Simulation summary

| Compound | Space group | Case | Theory | Remark | Result |
|---|---|---|---|---|---|
| monoclinic P21/c ZrO2 | - | clamped to the polar phase's (111) plane at 0% biaxial strain, in its own lowest orientation | r2SCAN+rVV10 | the monoclinic phase is strongly distorted | effective coordination number (ECN) of Zr 6.2; average first-shell bond length of Zr 2.132 angstrom; effective coordination number (ECN) of O 3.2; average first-shell bond length of O 2.135 angstrom |
| amorphous Ga2O3 | - | O atom (bonded to 3 Ga; 2.96 Å from the defect) (the higher in coupling of 2 such) at an O vacancy (charge 0; the missing O was bonded to 3 Ga; nearest metals Ga at 1.2 Å, Ga at 1.9 Å, Ga at 2.5 Å, Ga at 3.3 Å and Ga at 3.4 Å) | HSE06 on r2SCAN geometries | such values missed their lab check; a learned potential made the glass; includes a lasting rearrangement of the glass | NQCC C_Q for ¹⁷O 5.62 MHz |
| neutral aqueous hydrolysis of Si(SiH3)3-H (a molecular model of silicon) at the Si–H bond | - | 3 further explicit waters, in pure water, an alternative to the lowest path found, direct path with no adduct | ωB97M-V/C-PCM//B3LYP-D4 | this method missed its lab check | ΔG‡ at 25 °C (maximum rise in G from the reactants or any prior minimum) 159.0 kJ mol⁻¹ |
| clean Mo(110) surface | - | reaction Al(iBu)3 → Al(iBu)2* + iBu* (Al(iBu)3 = triisobutylaluminium), 1.54 nm² cell, gas at 10 Pa | transition-state theory on rev-vdW-DF2//r2SCAN+rVV10 | this method missed its lab check on sticking probabilities | log10 of the net rate per site in s⁻¹ at 150 °C, ignoring competing reactions 4.3; log10 of the net rate per site in s⁻¹ at 250 °C, ignoring competing reactions 4.2; log10 of the net rate per site in s⁻¹ at 350 °C, ignoring competing reactions 4.2; log10 of the net rate per site in s⁻¹ at 450 °C, ignoring competing reactions 4.1 |
| Ge(111), with one F on each top Ge atom | - | etch step (*Ge)3GeF + HF(g) → (*Ge)2GeF2 + *GeH (HF breaking the Ge-Ge back bond), 1.25 nm² cell | HSE06-D3(BJ)//r2SCAN+rVV10 with a ωB97M-V cluster correction | r2SCAN+rVV10 missed its lab check on barriers; a structure isn't fully relaxed | energy of the transition state with respect to the infinitely separated reactants 1.81 eV |
| amorphous SiN:H containing 20 at.% hydrogen (modeled as Si44N62H26) | - | one CO2 molecule, at one cell's lowest site, centred 2.26 Å from the nearest atom of the undisturbed glass, closest contact O to H 2.23 Å | r2SCAN+rVV10 | not checked against measurements; the glass is a bond-switching model; for the intact gas, which may also react with the glass | solution energy (relative to the free gas, negative if bound) -0.66 eV; zero-point energy correction to the solution energy 0.02 eV |
| amorphous oxide of Ga and Zn in the atomic ratio 2:1 | - | O atom (bonded to 2 Ga and 2 Zn; 3.26 Å from the defect) at interstitial H (charge +1; as a hydroxyl; nearest metals Ga at 2.2 Å, Ga at 2.3 Å, Ga at 2.6 Å, Ga at 2.8 Å and Ga at 3.4 Å) | r²SCAN | such values missed their lab check; a learned potential made the glass | NQCC C_Q for ¹⁷O 2.86 MHz; EFG asymmetry parameter η 0.39 |
| the gas-phase ion-pair formation e⁻ + CF2=CFCH=CH2 → CH2CHCFCF⁺ (rearranged) + F⁻ + e⁻ | - | parent molecule: 1,1,2-trifluoro-1,3-butadiene | B2GP-PLYP-D3(BJ)//ωB97X-D3(BJ) | not checked against measurements | thermodynamic energy threshold E_thr at 0 K 9.03 eV |
| transition state of the gas-phase abstraction Ir(acac)(CO)2 + H → Ir(CH3C(O)CHC(CH2)O)(CO)2 + H2 | - | doublet path; acac: acetylacetonate | ωB97X-D3(BJ) | - | bond-breaking C···H distance 1.32 angstrom; C-H Mayer bond order (breaking bond) 0.51; d(H–H) of the forming bond 0.97 angstrom; forming-bond H-H bond order (Mayer) 0.49 |
| orthorhombic Ca2Ag7 | #63 | r2SCAN structure, axes b < a < c | LAK + Boltzmann transport with a constant mean free path | the same calculation in r2SCAN missed its lab check | apparent carrier concentration from the magnitude of the mean Hall coefficient at 295 K 1.57 ×10²² cm⁻³; μ_H(295 K) per nm of mean free path 2.42 cm²/(V s) |
| amorphous indium gallium zinc oxide with an atomic ratio of In:Ga:Zn = 3:1:1 | - | O atom (bonded to 3 In; 3.91 Å from the defect) at interstitial H (charge -1; as a hydroxyl; nearest metals In at 2.4 Å, In at 2.5 Å, In at 2.9 Å, Ga at 2.9 Å and Ga at 3.3 Å) | LAK on r2SCAN geometries | such values missed their lab check; a learned potential made the glass; metals trap two of the electrons, and in HSE06 such forms are almost never as stable as charge +1 | NQCC C_Q for ¹⁷O 3.76 MHz |
| AlMe2Cl adsorbed on a free sheet of graphene | - | coverage 0.77 per nm², intact | r2SCAN+rVV10 | - | adsorption-induced deformation energy of the surface 0.00 eV; adsorbate distortion energy 0.03 eV; interaction energy of the strained adsorbate and surface in the distortion/interaction analysis -0.53 eV; nonlocal dispersion contribution to the adsorption energy -0.29 eV |
| gas-phase reaction W(NtBu)2(OiPr)2 → W(NtBu)2(OiPr) + OiPr | - | - | a collision-limit estimate on PBE0-D3(BJ) | not checked against measurements | log10 of the upper-bound first-order rate constant (s⁻¹) in the high-pressure limit at 200 °C -25.0; log10 of the upper-bound first-order rate constant (s⁻¹) in the high-pressure limit at 300 °C -16.9; log10 of the upper-bound first-order rate constant (s⁻¹) in the high-pressure limit at 400 °C -11.2 |
| rhombohedral TlMo6Se8 | #148 | r2SCAN structure | HSE | - | a-axis ρ₀λ figure of merit in the constant-mean-free-path approximation 50.7 ×10⁻¹⁶ Ω m²; resistivity–mean free path product for transport along c, constant-λ approximation 53.2 ×10⁻¹⁶ Ω m²; resistivity scaling figure of merit ρλ (constant-λ approximation, from orientation-averaged σ) 51.5 ×10⁻¹⁶ Ω m² |
| isolated TiO2(112) slab of 6 cation layers cleaved from bulk anatase (I41/amd) | - | with 1 × (O replaced by 2 F) on each face per 29 Å² cell | PBEsol on r2SCAN+rVV10 geometries | not checked against measurements; these methods wrongly put other TiO2 phases below rutile | energy relative to the bulk rutile (P42/mnm) phase and free HF and H2O at 0 K -42.1 meV per cation; parent-crystal energy referenced to the bulk P42/mnm rutile phase -63.4 meV per cation |
| clean W(110) surface | - | C atom (bonded to 2 H, O and C) of intact adsorbed EtOH, coverage 0.88 per nm² | r2SCAN ΔSCF on r2SCAN+rVV10 geometries | not checked against measurements | core-level C 1s binding-energy shift (relative to C bonded to 2 H, O and C in gaseous EtOH, after adding the adsorbate-free surface's work function) -0.63 eV; initial-state part of the C 1s shift (relative to C bonded to 2 H, O and C in gaseous EtOH, after adding the adsorbate-free surface's work function) 1.83 eV; final-state (screening) part of the C 1s shift (relative to C bonded to 2 H, O and C in gaseous EtOH, after adding the adsorbate-free surface's work function) -2.46 eV |
| a-InGaZnO4 with 6.9 OH/nm² | - | reaction O-H* + O-SiH2(NEt2)* → (O)2SiH2* + HNEt2 (later ligand exchange; following O-H* + SiH2(NEt2)2 → O-SiH2(NEt2)* + HNEt2; the grafted Si is bonded to one O of the surface), 1.16 nm² cell | RPBE//r2SCAN+rVV10 | r2SCAN+rVV10 missed its lab check on barriers; may be largely strain; one patch of a glass that a learned potential made | barrier height 0.87 eV; backward barrier from the adsorbed products -0.23 eV; max(E_j − E_i) over all states i and later states j of the reaction path, including the desorbed state 1.09 eV |
| clean (100)-oriented TiN surface | - | reaction Ru(EtCp)(dmpd) → Ru(EtCp)* + dmpd* (Ru(EtCp)(dmpd) = (2,4-dimethylpentadienyl)(ethylcyclopentadienyl)ruthenium) at a full inhibitor layer of butanal (bound by butanal → C4H7O* + ½ H2; 5.6 per nm²), less one molecule per cell,, 1.78 nm² cell, gas at 10 Pa | transition-state theory on r2SCAN+rVV10 | not checked against measurements; from a constrained structure, not a true saddle; the final products' energy is unknown; with estimated vibrations | log10 of the net rate per site in s⁻¹ at 150 °C, ignoring competing reactions -60.2; log10 of the net rate per site in s⁻¹ at 250 °C, ignoring competing reactions -49.0; log10 of the net rate per site in s⁻¹ at 350 °C, ignoring competing reactions -41.4 |
| peroxide defect formed by hole self-trapping (charge state +2) in amorphous In-Ga-Zn-O (In:Ga:Zn = 5:1:6) | - | - | HSE | a learned potential made the glass; not checked against measurements, and a related check on crystals missed | site-to-site spread (1σ) in the +2/0 transition level for sites at the top of the valence band 0.13 eV; inter-site SD of the +2/0 charge transition level (CTL) with respect to E_VBM, for sites at the top of the VB 0.11 eV |
| reaction Al(acac)(CH3)* → Al(CH3)* + acac* on Ru(10-15) | - | acac: acetylacetonate | rev-vdW-DF2 | this method missed its lab check; the saddle is mainly another motion than the bond's breaking | activation energy (E_a) relative to the adsorbed reactant state 1.00 eV |
| gas-phase dissociation MnCp2 → MnCp + Cp | - | - | r2SCAN-D4//ωB97X-D3(BJ) | not checked against measurements; a ground state's spin is unsure | D_0 2.92 eV |
| RhCl(CO)2 adsorbed on Rh(111) precovered with 6.0 CH3 per nm² | - | 1.01 nm² cell | rev-vdW-DF2 | this method missed its lab check on clean surfaces; the search may have missed a lower arrangement of the layer | adsorption energy ΔE_ads (exothermic negative) -3.12 eV; change in adsorbate binding energy from the clean surface (positive = weakened, negative = strengthened) 0.45 eV |
| orthorhombic TaNiB2 | #62 | r2SCAN structure, axes b < a < c | LAK | - | ballistic-limit conductance per cross-sectional area, current crossing the (111) plane 0.348 ×10¹⁵ S/m² |
| electron-induced dipolar dissociation of gaseous CFBr2I into I⁻ and CFBr2⁺ | - | - | CCSD(T)//ωB97X-D3(BJ) | not checked against measurements | thermodynamic energy threshold E_thr at 0 K 6.92 eV |
| ZnO in the B4 (wurtzite) structure | - | stress-free, uniform polarization reversal through the layered hexagonal structure | DFT-LDA | the same calculation in r2SCAN+rVV10 missed its lab check; real films switch at far lower fields | forward intrinsic coercive field (maximum-slope estimate from the switching path) 20.6 MV/cm; E_c (intrinsic, max. path slope, backward) 20.6 MV/cm |
| the reaction Al(Me-amd)* → Al* + Me-amd* on Al-terminated θ-CuAl2(001) | - | Me-amd: N,N'-dimethylacetamidinate | harmonic transition-state theory on r2SCAN+rVV10//rev-vdW-DF2 | the same calculation in rev-vdW-DF2 missed its lab check on barriers | log10 of the forward rate coefficient in s⁻¹ at 200 °C 8.8; log10 of the forward rate coefficient in s⁻¹ at 300 °C 9.7; log10 of the forward rate coefficient in s⁻¹ at 400 °C 10.4; common logarithm of the rate constant of the back reaction in s⁻¹ per site, at 300 °C and unit coverages 6.4 |
| zinc-blende GaAs | F-43m | Cu on Ga's site, charge -2 | GGA-PBEsol | - | interatomic separation r(Cu-As) for the 4 As atoms closest to Cu 2.34 angstrom; Cu–As bond-stretching force constant (4 nearest As neighbours) 4.9 eV/Å² |
| cubic platinum dialuminide(221) surface | #225 | outer planes as cut: Pt/Al2/Pt/Al2 at depths of 0.0/0.5/1.0/1.5 Å | r2SCAN+rVV10//rev-vdW-DF2 | not checked against measurements | work function 4.4 eV |
| the gas-phase dissociative electron attachment e⁻ + ScEtCl2 → ScCl2⁻ + C2H5 | - | - | B2GP-PLYP-D3(BJ)//ωB97X-D3(BJ) | not checked against measurements | thermodynamic energy threshold E_thr at 0 K 1.38 eV |
| He + Si system (two neutral atoms in free space) | - | lowest electronic state found | scalar-relativistic r2SCAN | - | highest occupied orbital eigenvalue ε_H at 2 Å -4.82 eV; highest occupied orbital eigenvalue ε_H at 2.2 Å -4.84 eV; highest occupied orbital eigenvalue ε_H at 2.4 Å -4.85 eV; highest occupied orbital eigenvalue ε_H at 2.6 Å -4.87 eV |
| C-type yttrium oxide | - | O self-interstitial (O(i)), charge -1, spin 1/2, about C1 symmetry, nucleus: Y with 6 O at 2.24 to 2.32 Å, 3.96 Å from the atom with the most spin | r2SCAN on HSE06 geometries | this charge is never the stable one; the isotropic part lacks core polarization | ⁸⁹Y Fermi contact coupling a_iso -0.88 MHz; anisotropic ⁸⁹Y hyperfine parameter b (A∥ = a + 2b) -0.82 MHz |
| SiH4 adsorbed on fluorinated monoclinic HfO2(-111), with 18.3 F per nm² | - | coverage 0.76 per nm², intact | r2SCAN+rVV10 | the surface is metastable, as it has a lower form | shortest H-Hf bond length between adsorbate and surface 2.41 angstrom; largest Δd(Si-H) on adsorption 0.017 angstrom |